First-principles data

Formula & Symmetry & Case & Functional & Remark & Result \\
\hline
Rh & Fm-3m, No. 225 & (111) cleavage through a layer of substitutional Fe on Rh sites, 1 Fe per 4 primitive in-plane unit cells (planar density 4.0 × 10¹⁴ cm⁻²), electrically neutral cell, fracture plane between layers initially 2.19 Å apart & r2SCAN+rVV10 on r2SCAN geometries & the same calculation in r2SCAN missed its lab check; r2SCAN probably overstates the clean faces' magnetism & E_seg per Fe atom (bulk → relaxed cleavage surface, negative values weaken cohesion) -0.04 eV; relative change in relaxed W_sep vs. the pure crystal -0.5 % \\
interstitial O near the orthorhombic Hf0.5Zr0.5O2(100)/amorphous SiO2 interface & - & 0.8 Å past interface 2 into the amorphous SiO2, for q = +2 bound to 1 O + 1 Si, for q = -2 bound to 1 Hf + 2 Si & HISS & one site in one model; the same calculation in HSE06 missed its lab check & effective correlation energy U for defect charge q = 0 2.02 eV \\
AlN(10-10), with one OH on each top Al and one H on each top N & - & etch step *Al + *NH + HF(g) + H2O(g) → *Al-F + *NH-H + H2O(g) (HF splitting its H-F bond over Al and NH, with H2O as the proton's relay), 0.93 nm² cell & r2SCAN+rVV10 & the surface is metastable, as it has a lower form & vacuum-referenced highest occupied eigenvalue of the slab prior to the step -6.95 eV; energy of the lowest unoccupied state of the initial slab, referenced to vacuum -1.85 eV \\
amorphous In-Ga-Zn oxide (In:Ga:Zn = 2:1:2) & - & O atom (bonded to 2 In and 1 Zn; 1.73 Å from the defect) at interstitial H (charge -1; as a hydroxyl; nearest metals Zn at 2.5 Å, In at 2.8 Å, In at 3.0 Å, In at 3.1 Å and Zn at 3.2 Å) & r2SCAN & not checked against measurements; a learned potential made the glass; metals trap two of the electrons, and in HSE06 such forms are almost never as stable as charge +1; without the cell's charged background, about 0.2 eV higher per unit of positive charge; with the core hole its sign may differ & initial-state ΔBE(O 1s) vs. the O mean in the defect-free film -0.32 eV; O 1s binding energy shift in the initial-state approximation, relative to the same atom without the defect 0.16 eV \\
In–P bond oxidation in In(OH)2(H2O)-PH2 (InP cluster model) by aqueous H2O2 & - & explicit solvation by 4 extra waters, 1 molar etchant, oxidation in more than one elementary step & ωB97M-V/SMD//B3LYP-D4 & this method missed its lab check; includes the metal's uptake of water; the metal may hold too few waters & ΔG of the reactant complex vs. separated reactants (25 °C) -15.3 kJ mol⁻¹; G(INT1) − G(separated reactants), intact bond, split oxidant, metal with no new group other than water, 25 °C -332.6 kJ mol⁻¹; G(TS2, 2 H transfers) − G(separated reactants) at 25 °C -301.5 kJ mol⁻¹; Gibbs energy of the second intermediate relative to the separated reactants, with the bond intact and no new group other than water on the metal after the oxidant has split, 25 °C -303.8 kJ mol⁻¹; G_rel of the 3rd TS (In-P bond-breaking step, T = 25 °C, zero at isolated reactants) -300.7 kJ mol⁻¹; product-complex free energy at 25 °C, referenced to the free reactants -423.6 kJ mol⁻¹ \\
threefold-coordinated In atom (two As neighbors, one O neighbor, one dangling bond) near the HfO2/In-terminated InAs(001) interface & - & 0.3 Å into the InAs from interface 1, the upper cation-terminated (001) face of InAs against HfO2, total charge 0, reaction: among the atoms of In• + HF, a step that breaks As-In and F-H and forms As-H & HISS & one path at one site in one model; a more direct path may be much lower; not checked against measurements & reverse barrier 0.95 eV \\
Pd(111) with adsorbed B2H6 and no other surface species or termination layer & - & molecular adsorption, coverage 0.95 nm⁻² & r2SCAN+rVV10 & at best metastable, as a reacted form is lower in r2SCAN+rVV10 & q_ads (Bader, net) 0.05 e; adsorption-induced work function change -0.38 eV \\
amorphous In-Zn oxide (In:Zn = 1:2) & - & O atom (bonded to 3 In and 1 Zn; 3.46 Å from the defect) at an O vacancy (charge +2; the missing O was bonded to 2 In and 2 Zn; nearest metals Zn at 2.3 Å, Zn at 2.3 Å, In at 2.7 Å, In at 3.0 Å and Zn at 3.0 Å) & r2SCAN & not checked against measurements; a learned potential made the glass; without the cell's charged background, about 0.2 eV higher per unit of positive charge; with the core hole its sign may differ & initial-state ΔBE(O 1s) vs. the O mean in the defect-free film 0.11 eV; O 1s binding energy shift in the initial-state approximation, relative to the same atom without the defect 0.27 eV \\
(001)-oriented polar orthorhombic Hf0.5Zr0.5O2 (space group Pca2_1) between short-circuited titanium-terminated TiN(111) electrodes & - & 8 cation planes thick, ordered alloy, rock-salt TiN strained to fit the film, abrupt single-domain model, polarization counted from cubic fluorite, with 1/2 O removed and 1/2 F added for each outermost cation at its top interface, polarized toward the top interface & TASK on r2SCAN+rVV10 geometries & not checked against measurements & out-of-plane electric field E_z inside the film (negative if antiparallel to P) -1.1 MV/cm \\
aqueous Sc(OH)2(H2O)-OSc(OH)2(H2O) + HF reaction (Sc–O cleavage, Sc2O3 cluster model) & - & plus 3 explicit H2O, etchant conc. 1 M, route beginning with attachment of the incoming group to the metal & PBE0-D3(BJ)/SMD//B3LYP-D4 & this method missed its lab check; includes the metal's uptake of water; the metal may hold too few waters; forms with a further bridge, which can be much lower, were left out & ΔG of the reactant complex vs. separated reactants (25 °C) -73.5 kJ mol⁻¹; relative Gibbs energy of TS1 (Sc-F formation, 25 °C, separated reactants taken as zero) -47.7 kJ mol⁻¹; relative Gibbs energy ΔG of the intermediate (bond uncleaved, incoming non-water group bound to the metal, 25 °C, separated reactants as zero) -98.7 kJ mol⁻¹; Gibbs free energy of TS2 (Sc–O bond cleavage) relative to the separated reactants at 25 °C -65.7 kJ mol⁻¹ \\
beta-Si3N4 & P63/m & Ti on Si's site next to a vacancy of N, on the N site with 3 Si neighbours at a mean 1.74 Å, net spin 0 μB at charge -1 and 1 μB at charge -2, in a metastable form at charge -1 & r2SCAN & such values missed their lab check & structural relaxation energy of the q = -1 state from the atomic positions of the q = -2 state 0.61 eV; dimensionless Huang–Rhys coupling constant S for the defect relaxing in charge state -1 from its charge -2 geometry 8.1; effective phonon frequency ħΩ for charge state -1 in the -1/-2 configuration coordinate diagram 61 meV; structural relaxation energy of the q = -2 state from the atomic positions of the q = -1 state 0.59 eV; dimensionless Huang–Rhys coupling constant S for the defect relaxing in charge state -2 from its charge -1 geometry 8.1; effective phonon frequency ħΩ for charge state -2 in the -1/-2 configuration coordinate diagram 59 meV \\
a-In2O3 & - & O atom (bonded to 3 In; 3.47 Å from the defect) at interstitial H (charge -1; as H on metal; nearest metals In at 1.7 Å, In at 2.2 Å, In at 2.6 Å, In at 2.8 Å and In at 2.9 Å) & LAK on r2SCAN geometries & such values missed their lab check; a learned potential made the glass; usually not the lowest form at this charge & ¹⁷O quadrupolar coupling constant C_Q 4.42 MHz \\